* orthorhombic ZnGeN2 [Pna21]: r²SCANh calculated E_g^dir 3.13 eV, calculated electronic band gap E_g with SOC included 3.13 eV, theoretical density 6.12 g/cc, E_compound − E_competing phases -232 meV/atom; vs expt.: band gap = 3.3 eV (approximate value), band gap = 3.4 eV (photoluminescence)
* chalcopyrite MgSnAs2 [#122]: r²SCANh calculated E_g^dir 1.45 eV, calculated electronic band gap E_g with SOC included 1.37 eV, theoretical density 4.43 g/cc, E_compound − E_competing phases -44 meV/atom